Calculated properties

When Ir interstitial in a-In2O3 (charge state q = -1, lowest-energy site per supercell, averaged over supercells) is calculated with r2SCAN (remark: a learned potential made the glass), the Bader charge of Ir is 0.47 e and the net magnetic moment (spin) is 0.0 Bohr magnetons.
We ran r2SCAN on a Ga atom (bonded to 5 O; 3.95 Å from the defect) at interstitial H (charge +1; as a hydroxyl; nearest metals Zn at 2.4 Å, Ga at 2.5 Å, Ga at 2.5 Å, In at 2.7 Å and In at 2.8 Å) in amorphous In-Ga-Zn-O (In:Ga:Zn = 1:4:1) (remark: not checked against measurements; a learned potential made the glass; without the cell's charged background, about 0.2 eV higher per unit of positive charge; with the core hole its sign may differ) and found that its Ga 1s BE shift (initial state only) vs. mean Ga BE of the defect-free film is -0.19 eV and its initial-state Ga 1s core-level shift (CLS) from the same atom's binding energy in the pristine structure is 0.08 eV.
When a Re dopant on a Zr site (ReZr) in baddeleyite (zirconia) is calculated with DD-RSH-CAM (remark: spin-orbit coupling matters here, and is left out; less sure for a partly filled d or f shell), the (3-/1-) level relative to the valence band maximum is 5.70 eV and the (3-/1-) level's depth below the conduction band minimum is 0.63 eV.
We ran DD-PBE0 on HSE06 geometries on the complex formed by a P vacancy and a Cd dopant on a Ga site (VP–CdGa) in cubic gallium phosphide (charge +1, spin 1/2, about Cs symmetry, nucleus: P with 4 Ga at 2.36 Å, 5.79 Å from the atom with the most spin, mean of 2 alike) (remark: this charge is never the stable one; the isotropic part lacks core polarization) and found that its ³¹P Fermi contact hyperfine constant is 14.6 MHz and its b(³¹P) (A∥ = a + 2b) is 1.33 MHz.